* interstitial O near the interface of HfO2/SiO2 on Si(001), 0.6 Å into the Si from interface 1, the upper (001) face of Si against SiO2, bonded to 2 Si at charge 0, bonded to 2 Si at charge -2, Fermi level at the VBM of Si, against O2 molecules: DFT (r2SCAN) (remark: one site in one model; its rebonding leaves an atom further out short of a bond; its depth differs with its charge; not checked against measurements) ΔH<sub>f</sub> (q = -2) -0.35 eV
* indium zinc oxide (amorphous, 1 In per 5 Zn), O atom (bonded to 1 In and 3 Zn; 3.60 Å from the defect) at interstitial H (charge -1; as H on metal; nearest metals Zn at 1.7 Å, Zn at 1.7 Å, Zn at 2.6 Å, In at 2.6 Å and In at 3.3 Å): DFT (r2SCAN) (remark: not checked against measurements; a learned potential made the glass; usually not the lowest form at this charge; without the cell's charged background, about 0.2 eV higher per unit of positive charge; with the core hole its sign may differ) O 1s BE shift (initial state only) vs. mean O BE of the defect-free film 0.36 eV, O 1s BE shift (initial state only, same atom, defective minus pristine) 0.34 eV
* W adatom on the Si-terminated (112) surface of C11b WSi<sub>2</sub>, lowest-energy displacement pattern found for the top atoms in the termination's own unit cell: DFT (r2SCAN) (remark: this method missed its lab check on pure metals' adatoms; its lowest form is W on Si's site plus Si adatom; a lower path may exist; may depend on the cell's size; uses lower magnetic states in which it wasn't relaxed; this form of the face wouldn't be stable in equilibrium; may not be converged with the cell's size) diffusion activation energy parallel to [11-1], including the defect formation energy, for the stoichiometric crystal at 300 °C 4.10 eV, Arrhenius activation energy for diffusion (formation + migration) at right angles to [11-1], stoichiometric material at 300 °C 4.02 eV
* Mg_Ni substitutional defect at the coincidence interface between NiAl(110) and O-terminated SiO<sub>2</sub>(0001) (α-quartz), 1 solute per 1.74 nm², 15:8 surface unit cell match, twist angle 30°, SiO<sub>2</sub> strain 2.9% and 0.8%: DFT (PBEsol) (remark: the same calculation in r2SCAN missed its lab check; an idealized interface, with no sites tried inside the SiO2; the partner has distorted; the conductor would break within itself first; the fracture surfaces are metastable; the bare oxygen-rich face may have a lower form) Rice-Wang strengthening energy per solute atom (positive = strengthening, negative = embrittling), solute remaining on the NiAl surface -0.11 eV
* aluminum (Al) (Fm-3m, no. 225), vacancy-assisted Be migration, on the Al sublattice, in a pair with one Al vacancy: optB86b-vdW on r2SCAN geometries (remark: not checked against measurements) activation energy for migration in three dimensions 0.43 eV, peak energy of the highest impurity–vacancy exchange step, measured from the most strongly bound impurity–vacancy pair 0.43 eV, solute–vacancy binding energy (positive = attractive) -0.03 eV
* amorphous InGaZnO<sub>4</sub> cooled from the melt at 3 K/ps, metal atom (of those within 4 Å) whose 1s level changes most at an O vacancy (charge +2): HSE06 ΔSCF on r2SCAN geometries (remark: not checked against measurements; a learned potential made the glass; without the cell's charged background, about 0.2 eV higher per unit of positive charge; some sites aren't minima in HSE06; most sites include a lasting rearrangement of the glass) Ga 2p core-level shift (CLS) averaged over 11 Ga sites and referenced to the mean Ga binding energy in the defect-free film 0.60 eV, lowest Ga 2p binding energy shift among 11 Ga sites with respect to the Ga average in the defect-free film -0.46 eV, Ga 2p BE shift vs. the defect-free film's Ga mean (highest of 11 sites occupied by Ga) 1.76 eV, mean Ga 2p core-level binding-energy shift over the 4 sites bonded to 3 O (relative to the Ga mean in the defect-free film) 1.23 eV, mean Ga 2p core-level binding-energy shift over the 5 sites bonded to 4 O (relative to the Ga mean in the defect-free film) 0.12 eV
* fcc nickel, Si-vacancy complex (V<sub>Ni</sub>–Si<sub>Ni</sub>), lowest-energy state along the hop path: DFT (PBEsol) (remark: a rival form or path lies close; the same calculation in RPBE missed its lab check) defect relaxation volume -4.0 Å^3
* c-silicon, Te-Ge pair (Te<sub>Si</sub>–Ge<sub>Si</sub>), μ<sub>tot</sub>(q = +2) = 0 μB, μ<sub>tot</sub>(q = +1) = 1 μB: HISS (remark: this method missed its lab check) double donor level (2+/+) above E<sub>v</sub> 1.03 eV, double donor level (2+/+) below E<sub>c</sub> 0.39 eV
* lanthanum disilicide (LaSi<sub>2</sub>) (I4<sub>1</sub>/amd, no. 141), Si self-interstitial: r2SCAN + transition-state theory with r2SCAN vibrations (remark: this method missed its lab check on diffusion in compounds; a lower path may exist) log₁₀(D<sub>d</sub> / cm² s⁻¹) of the defect itself at 300 °C, perpendicular to the c axis -7.2
* clean NiSi(010) surface (indexed in Pnma with b as the shortest axis), Si atom (bonded to O and 3 C) of intact adsorbed SiMe3(OH), coverage 0.89 × 10¹⁴ cm⁻²: r2SCAN on r2SCAN+rVV10 geometries (remark: the thin slab distorts; the surface is metastable, as it has a lower form; the hole is probably overscreened in this small cell) Bader charge of Si with the core hole (hole charge included) 2.08 e, adsorbate Bader electron gain in the core-hole state (overstates charge transfer) 0.40
* pristine Cu(111), surface Cu atom (bonded to 9 Cu, and to 2 C of the adsorbate; 0.2 Å above the adsorbate-free surface's top heavy atom) beside the adsorbed product of the step Et* → CH2=CH2* + H* (earlier: Et is adsorbed alone), coverage 1.14 × 10¹⁴ cm⁻²: r2SCAN on r2SCAN+rVV10 geometries (remark: the product may have lower forms) ground-state QTAIM charge of Cu 0.13 e, Bader charge of Cu with the core hole (hole charge included) 0.60 e
* amorphous SiO<sub>2</sub> terminated with 2.1 OSiMe3 and 2.1 OH per nm², surface Si atom (bonded to O and 2 C, and to O of the adsorbate; 1.7 Å below the adsorbate-free surface's top heavy atom) beside reacted atomic O (turned into CH3O (with CH3 from the slab, on Si)), coverage 0.69 × 10¹⁴ cm⁻²: PBEsol ΔSCF on r2SCAN+rVV10 geometries (remark: its lab check passed, but had no case like this; one small patch, and a learned potential made the glass; the surface is metastable, as it has a lower form; other products may be lower) Si 2p3/2 BE (vs. E<sub>vac</sub> of the adsorbate-free surface, one-point calibration to experiment) 106.18 eV, Si 2p3/2 CLS relative to the substrate component -1.94 eV
* dissociation of H from adsorbed SiH<sub>2</sub>OC(CH<sub>3</sub>)(CHC(CH<sub>3</sub>)(O)), leaving SiHOC(CH<sub>3</sub>)(CHC(CH<sub>3</sub>)(O))* with H* also adsorbed, at Ir(100): optB88-vdW//rev-vdW-DF2 (remark: the same calculation in rev-vdW-DF2 missed its lab check; the saddle is mainly another motion than the bond's breaking) E<sub>TS</sub> − E<sub>IS</sub>, with the adsorbed reactant as initial state 0.25 eV
* Al<sub>8</sub>As<sub>7</sub>Sb (F-43m, no. 216), Cl interstitial, ordered alloy: hybrid DFT (HSE06) nearest-neighbour Cl–Al distance, charge state +1 2.21 Å, nearest-neighbour Cl–Al distance, charge state -1 2.44 Å
* TiSi2 (Fddd), free-standing 2.98 nm thick (001) film, with a the shortest axis and c the longest, 14 atomic layers, with 5.1 H atoms/nm² adsorbed in an ordered layer on the top face: DFT (r2SCAN) relaxed interlayer distance between layers 1 and 2 from the top 2.133 Å, relaxed interlayer distance between layers 2 and 3 from the top 2.142 Å, relaxed interlayer distance between layers 3 and 4 from the top 2.131 Å
* the reaction RhF6* → RhF5* + F* on Si-terminated MnP-type RhSi(011) (axes b < a < c) precovered with 7.6 CH3 per nm², 1.58 nm² cell: RPBE//rev-vdW-DF2 (remark: the layer rearranges into a higher form than its reference, and a lower one may exist; the search may have missed a lower arrangement of the layer) E<sub>TS</sub> − E<sub>IS</sub>, with the adsorbed reactant as initial state 0.37 eV, change in apparent activation energy relative to the clean surface, both measured from the gas phase 2.84 eV
* rocksalt magnesium oxide, Ga-B pair (Ga<sub>Mg</sub>–B<sub>Mg</sub>), charge +2, Cs symmetry, local vibrational mode: the 2nd highest of 4: DFT (r2SCAN) (remark: its lab check passed, but had no case like this) harmonic vibrational frequency 1145 cm-1, harmonic vibrational frequency with the defect's ¹¹B replaced by ¹⁰B 1186 cm-1, harmonic wavenumber after ¹⁶O → ¹⁸O isotopic substitution of one oxygen atom 1.41 Å from the defect's boron 1136 cm-1
* single Ni interstitial in amorphous SiO<sub>2</sub> containing one OH group for every six Si atoms, charge +1, Fermi level at the gap centre, ⟨lowest-energy site⟩ averaged over the simulation cells: DFT (r2SCAN) (remark: not checked against measurements; the glass is a bond-switching model) E<sub>sol</sub> vs. bulk Ni 2.02 eV, insertion energy relative to an isolated Ni atom -2.57 eV
* (0001) surface of AlN with three fluorine atoms for every four outermost aluminum atoms, surface F atom (bonded to Al; accepting an H bond from O; level with the adsorbate-free surface's top heavy atom) beside intact adsorbed acetic acid, coverage 1.00 × 10¹⁴ cm⁻²: r2SCAN+rVV10 (remark: the slab has an unscreened polarization field; a bond of the surface opens) fluorine–aluminum bond length 1.72 Å, H···A hydrogen-bond length (accepted from O) 1.51 Å
* gaseous InMe(dmp), name: (3-dimethylaminopropyl)(methyl)indium: G0W0@ωB97X-D3(BJ)//ωB97X-D3(BJ) (remark: not checked against measurements) IE of occupied level 7, numbered from the top with degenerate levels merged 11.8 eV, IE of occupied level 8, numbered from the top with degenerate levels merged 12.2 eV, IE of occupied level 9, numbered from the top with degenerate levels merged 13.0 eV, IE of occupied level 10, numbered from the top with degenerate levels merged 13.2 eV, IE of occupied level 11, numbered from the top with degenerate levels merged 13.8 eV, IE of occupied level 12, numbered from the top with degenerate levels merged 14.6 eV
* amorphous Ga-Zn oxide (Ga:Zn = 1:2), O atom (bonded to 1 Ga and 3 Zn; 3.35 Å from the defect) at interstitial H (charge -1; as a hydroxyl; nearest metals Zn at 2.3 Å, Zn at 2.4 Å, Zn at 2.6 Å, Zn at 2.7 Å and Ga at 3.0 Å): HSE06 on r2SCAN geometries (remark: such values missed their lab check; a learned potential made the glass; metals trap two of the electrons, and in HSE06 such forms are almost never as stable as charge +1; includes a lasting rearrangement of the glass; the sign means little, as η is near 1) ¹⁷O C_Q 3.15 MHz
* indium gallium oxide (amorphous, 1 In per 1 Ga), In atom (neighbours O at 2.12, 2.15, 2.19, 2.20 and 2.39 Å; H at 1.80 Å; nearest metal In at 3.27 Å; 1.8 Å from the defect) at interstitial H (charge -1; as H on metal; nearest metals In at 1.8 Å, In at 2.1 Å, In at 3.1 Å, Ga at 3.3 Å and Ga at 3.3 Å): HSE06 on r2SCAN geometries (remark: such values missed their lab check, which had only other elements; a learned potential made the glass; usually not the lowest form at this charge; includes a lasting rearrangement of the glass) ¹¹⁵In C_Q 285 MHz, asymmetry parameter of the nuclear quadrupole interaction 0.74
* I loss from SiH<sub>2</sub>I<sub>2</sub>* to give SiH<sub>2</sub>I* and I* on the Si-terminated (10-12) facet of NbSi<sub>2</sub> already carrying 6.5 Br adatoms per nm², slab cell with a surface area of 1.53 nm²: rev-vdW-DF2 (remark: this method missed its lab check on clean surfaces' barriers; the surface itself rearranges; the layer rearranges into a higher form than its reference, and a lower one may exist; the barrier may be too low, as DFT didn't follow the whole path; it binds differently on the clean surface) change in apparent activation energy relative to the clean surface, both measured from the gas phase 2.65 eV
* amorphous In-Ga-Zn-O (In:Ga:Zn = 2:1:2), O atom (of a hydroxyl; neighbours Zn at 1.99 Å (which has 4 O), Ga at 2.05 Å (6 O), Zn at 2.08 Å (5 O); H at 0.969 Å; 0.97 Å from the defect) at interstitial H (charge +1; as a hydroxyl; nearest metals Zn at 2.3 Å, Ga at 2.5 Å, Zn at 2.5 Å, In at 2.7 Å and Ga at 2.9 Å), convolved with a 1 eV broadening function, energies calibrated on the observed peak of ZnO: r2SCAN with half a core hole (remark: such values missed their lab check; a learned potential made the glass) O K-edge onset energy (σ = 0.25 Mb) 534.31 eV, center of gravity of the O K-edge absorption from 528 to 548 eV 540.42 eV, location of the 1st of 2 maxima in the O K-edge absorption cross-section 537.5 eV, O K-edge absorption peak energy (2nd of 2 peaks) 540.4 eV